N12 predicts that Be4Se3O in P-43m (-1% uniaxial strain along [110]) has an energy relative to the unstrained cell of 0.868 meV/atom and a uniaxial stress, positive in tension of -1.921 GPa.

PET-MAD-S 1.6 (machine-learned potential) gives alpha-cristobalite SiO2 in P41212 (+2% biaxial strain in the (110) plane, other dimensions held) an energy relative to the unstrained cell of 1.665 meV/atom and a mean in-plane stress, positive in tension of 0.859 GPa.

r²SCAN gives H4 Pt1 Sr2 in #139 (-1% biaxial strain in the (001) plane) an energy relative to the unstrained cell of 0.916 meV/atom and a mean in-plane stress, positive in tension of -1.012 GPa.

vdW-DF2 predicts that GaAl3N4 in P-43m (+1.5% biaxial strain in the (001) plane, other dimensions held) has an energy relative to the unstrained cell of 5.842 meV/atom and a mean in-plane stress, positive in tension of 5.523 GPa.